| Crystal | Space group | System | Theory | Remark | Result |
|---|---|---|---|---|---|
| Si₀.₅Ge₀.₅(100) with OH bonded to each dimer's Si and H bonded to its Ge, alternating from side to side along the dimer row | - | band of the Si-O stretch of OH bonded to Si (mixed with the bend of OH bonded to Si; motion of the slab's own bonds; one mode per cell) at the reacting site after the step O-H* + Hf(NMe2)4 → O-Hf(NMe2)3* + HNMe2, 1.2 nm² cell | rev-vdW-DF2 | one random arrangement of the alloy; the product may have lower forms | mean length of the stretching bonds 1.680 Å |
| interstitially dissolved F in the subsurface region of CoSi(100) terminated by Co and Si | - | 1.3 F atoms/nm², most stable site 2.15 to 4.3 Å deep | BEEF-vdW on rescaled rev-vdW-DF2 geometries | the same calculation in rev-vdW-DF2 missed its lab check on pure metals; the clean slab may be magnetic | absorption energy (F taken from gaseous HF minus ½ H2, negative if exothermic) 4.74 eV |
| gaseous AlCl3(PMe3) | - | name: trichloro(trimethylphosphine)aluminium | G0W0@ωB97X-D3(BJ)//ωB97X-D3(BJ) | not checked against measurements | binding energy of occupied level 2 (counted from the highest, with levels of like energy grouped) 10.9 eV; binding energy of occupied level 3 (counted from the highest, with levels of like energy grouped) 11.3 eV; binding energy of occupied level 4 (counted from the highest, with levels of like energy grouped) 11.6 eV; binding energy of occupied level 5 (counted from the highest, with levels of like energy grouped) 12.4 eV; binding energy of occupied level 6 (counted from the highest, with levels of like energy grouped) 12.8 eV; binding energy of occupied level 7 (counted from the highest, with levels of like energy grouped) 13.3 eV |
| gaseous CoCp(thf) | - | name: (cyclopentadienyl)(tetrahydrofuran)cobalt | G0W0@ωB97X-D3(BJ)//ωB97X-D3(BJ) | not checked against measurements | binding energy of occupied level 19 (counted from the highest, with levels of like energy grouped) 13.8 eV; binding energy of occupied level 20 (counted from the highest, with levels of like energy grouped) 15.1 eV; binding energy of occupied level 21 (counted from the highest, with levels of like energy grouped) 15.8 eV; binding energy of occupied level 22 (counted from the highest, with levels of like energy grouped) 15.9 eV; binding energy of occupied level 23 (counted from the highest, with levels of like energy grouped) 16.5 eV; binding energy of occupied level 24 (counted from the highest, with levels of like energy grouped) 16.9 eV |
| Al2SbAs | P-4m2 | Au on Al's site, an ordered alloy | DD-RSH-CAM | - | distance from the Au atom to its nearest neighbour, As (charge -1) 2.54 Å; displacement of the Au atom from the lattice site (charge -1) 0.15 Å; distance from the Au atom to its nearest neighbour, As (charge -2) 2.53 Å; displacement of the Au atom from the lattice site (charge -2) 0.16 Å |
| diffusion of the Ti self-interstitial along the Σ13 (510)[001] symmetric tilt grain boundary in rock-salt TiN | - | - | r2SCAN | not checked against measurements | segregation energy from the same defect in bulk TiN (negative if bound) -9.01 eV |
| 4H-silicon carbide | P6₃mc, No. 186 | Si_C-Si_C pair, 4H polytype, charge +2, Cs symmetry, atom: the defect's Si, with 5 Si as neighbours | r2SCAN | - | single-atom (Einstein) wavenumber (stiffest axis, with all other atoms held) 512 cm-1; single-atom (Einstein) wavenumber (middle axis, with all other atoms held) 501 cm-1; single-atom (Einstein) wavenumber (softest axis, with all other atoms held) 327 cm-1 |
| hexagonal La2O3 | P-3m1 | interstitial O, charge 0, at a 6-fold site of O, Ci but nearly C2h symmetry, local vibrational mode: the only one, mainly a stretch of O-O | PBEsol at r²SCAN's lattice | its lab check passed, but had no case like this | harmonic wavenumber 912 cm-1 |
| β-ZrF₄(100) with one extra ZrF₄ unit | - | reaction ZrI2* + F* + HI(g) → ZrI3* + HF(g) at the added Zr atom (originally bonded to 6 F), 1.54 nm² cell | rev-vdW-DF2//r²SCAN+rVV10 | not checked against measurements | reaction energy of the ligand's uptake 0.42 eV |
| F⁻-induced Ga–O bond scission in the Ga₂O₃ model cluster Ga(OH)₂(H₂O)-OGa(OH)₂(H₂O) in water | - | 3 further explicit waters, etchant at 1 mol/L, a path on which the metal first binds the new group | ωB97M-V/C-PCM//B3LYP-D4 | this method missed its lab check; includes the metal's uptake of water; the metal may hold too few waters; forms with a further bridge, which can be much lower, were left out | Gibbs energy of the first transition state relative to the separated reactants (Ga-F forms, 25 °C) -1.2 kJ/mol |
| zinc-blende indium phosphide | F4̄3m, No. 216 | Au_In defect, in its lowest form at each charge | DD-r²SCAN | - | lowest principal value of the elastic dipole (positive if it expands the crystal) (charge -1, Fermi level at the valence band top) -7.0 eV; middle principal value of the elastic dipole (positive if it expands the crystal) (charge -1, Fermi level at the valence band top) -2.0 eV; highest principal value of the elastic dipole (positive if it expands the crystal) (charge -1, Fermi level at the valence band top) -2.0 eV |
| Si(111)(2×2) + 15.6 Cl/nm², adsorbed on the bare adatom–rest-atom surface | - | removal of one surface atom as SiCl3(g), 1.53 nm² cell | HSE06//r²SCAN+rVV10 | not checked against measurements; a rebuilt layer, which a real surface needn't reach; an upper bound | removal energy (at the easiest site found, with any ligands taken from the surface) 1.52 eV |
| barium zirconate | Pm3̄m, No. 221 | decohesion between adjacent (110) planes, cubic perovskite structure, a cut that shares one atomic plane's atoms between the two sides, with O outermost on both sides | r²SCAN+rVV10 on r²SCAN geometries | not checked against measurements; this cut was chosen for its relaxed work, and a flat one may break fewer bonds | rigid work of separation (both faces together, unrelaxed) 5.02 J/m²; peak traction (in rigid separation, estimated at r2SCAN's peak opening) 30.0 GPa |
| added hydrogen atom in amorphous Ru₇₂B₂₈ | - | in one cell, at the most stable site, with nearby atoms Ru 1.88, Ru 1.91, Ru 1.91, Ru 1.97, Ru 2.29 Å away, without zero-point energy | RPBE on rescaled r²SCAN geometries | the same calculation in r2SCAN missed its lab check on diffusion barriers; a learned potential made the glass | solution energy at the most stable site (per atom, from H2 gas) 0.28 eV |
| boron phosphide | F4̄3m, No. 216 | decohesion between adjacent (111) planes, cut between atomic planes 1.96 Å apart, with B outermost on one side and P on the other | r2SCAN | - | density of broken bonds 11.2 per nm²; longitudinal elastic stiffness along the plane's normal 433 GPa |
| amorphous 10:1:1 indium-gallium-zinc oxide | - | O atom (neighbours Ga at 1.88 Å (which has 4 O), In at 2.10 Å (6 O), In at 2.25 Å (5 O), Zn at 2.44 Å (5 O); 3.33 Å from the defect) at an O vacancy (charge +2; the missing O was bonded to 3 In and 1 Ga; nearest metals Ga at 2.0 Å, In at 2.3 Å, In at 2.4 Å, In at 2.9 Å and In at 3.5 Å), 1 eV broadening, energy scale calibrated to ZnO's measured peak | r²SCAN with a full core hole | such values missed their lab check; a learned potential made the glass; includes a lasting rearrangement of the glass | onset of the O K-edge absorption (where the cross-section reaches 0.25 Mb) 531.75 eV; centroid of the O K-edge absorption (over 528 to 548 eV) 538.16 eV; peak energy of the O K-edge absorption (1st of 3 peaks) 533.7 eV; peak energy of the O K-edge absorption (2nd of 3 peaks) 535.0 eV; peak energy of the O K-edge absorption (3rd of 3 peaks) 537.4 eV |
| adsorbed C atom on the mixed Al–Sc termination of Al₃Sc(111) in the presence of preadsorbed N (13.8 atoms nm⁻²) | - | 1.16 nm² cell | rev-vdW-DF2 | this method missed its lab check on clean surfaces; the surface itself rearranges; the layer rearranges into a higher form than its reference, and a lower one may exist; an adsorbed atom has sunk below the surface; an adsorbed state may be short-lived; the layer has a lower arrangement that the search missed; the layer is metastable; the clean surface was searched harder than the layer | change in adsorption energy from the clean surface (positive if weaker) 1.41 eV |
| AbBcA BaCcB configuration of double-layer In₂S₃ (α-In₂Se₃ structure type, outer cations tetrahedral, inner cations octahedral) | - | at -2% biaxial strain, sites lettered from the bottom, anions in capitals | rev-vdW-DF2 with spin-orbit coupling | not checked against measurements; a layer's own planes slip at some shifts, so it may keep its form only by symmetry | valence band maximum relative to the vacuum above (at Γ) -5.567 eV; share of the valence band maximum on layer 1 from the bottom 54 %; share of the valence band maximum on layer 2 from the bottom 46 %; conduction band minimum relative to the vacuum above (at Γ) -4.577 eV; share of the conduction band minimum on layer 1 from the bottom 49 %; share of the conduction band minimum on layer 2 from the bottom 51 % |
| Zn on Al's site near the interface of amorphous Al2O3 on amorphous In3GaZn2O8 | - | 0.7 Å into the amorphous Al2O3 from interface 2, at a site bonded to 5 O | HISS | one site in one model; the glass itself may hold the carrier; the same calculation in HSE06 missed its lab check | transition level above valence band of amorphous In3GaZn2O8 (0/-1) 0.40 eV |
| interstitial In near the a-Al₂O₃/a-InGa₃Zn₂O₈ interface | - | 2.8 Å into the amorphous InGa3Zn2O8 from interface 1, bonded to 6 O at charge +3, bonded to 1 Ga + 3 O at charge +1 | HSE06 | one site in one model; a metastable level; the glass itself may hold the carrier; this method missed its lab check; includes rebonding | vertical level above valence band of amorphous InGa3Zn2O8 (charge +1 to +2) 1.26 eV; relaxation energy after the vertical transition (charge +1 to +2) 1.27 eV; mass-weighted displacement ΔQ between the charge states (+2/+1) 12.7 amu^½ Å |
| wurtzite GaN(0001) capacitor with short-circuited V(110) electrodes | - | 8 cation planes thick, bcc V strained to fit the film, single domain | LDA on r²SCAN+rVV10 geometries | not checked against measurements; an interface reacted; a band edge is near the Fermi level in r2SCAN+rVV10, so carriers may spill into the film | out-of-plane electric field in the film (negative if it opposes the polarization) 5.7 MV/cm |
| monoclinic ZrO2 | P21/c | C on O's site next to Nb on Zr's site, charge 0, spin 1/2, on the O site with 4 Zr at a mean 2.21 Å, about C1 symmetry, nucleus: Zr with 6 O at 2.04 to 2.29 Å and 1 C at 2.38 Å, 2.38 Å from the atom with the most spin | HSE06 | hardly checked against measurements for such a metal; this charge is never the stable one; the isotropic part lacks core polarization | axial ⁹¹Zr hyperfine coupling b (A∥ = a + 2b) -13.1 MHz |
| bare Ru(0001) | - | band of the umbrella of CH3 bonded to N (mixed with the antisymmetric deformation of CH3 bonded to N; 2 modes per cell) at the reacting site before the step NMe2* → NMe* + CH3* (earlier: NMe2 is adsorbed alone), 1.0 nm² cell | rev-vdW-DF2 | such values missed their lab check in r2SCAN+rVV10 | harmonic wavenumber (intensity-weighted mean) 1406 cm-1 |
| T-phase (P42/nmc) HfO₂ (101) film with 5 layers of metal ions and vacuum on both sides | - | indexed on a 3.6 × 3.6 × 5.2 Å cell, with 2 H2O taken up on each face per 45 Å² cell | r²SCAN+rVV10 | this method missed its lab check; the bare film is only metastable; it may have no barrier to the lower form; only metastable | energy change from the bare film (per H2O taken up, negative if favorable) -1.604 eV |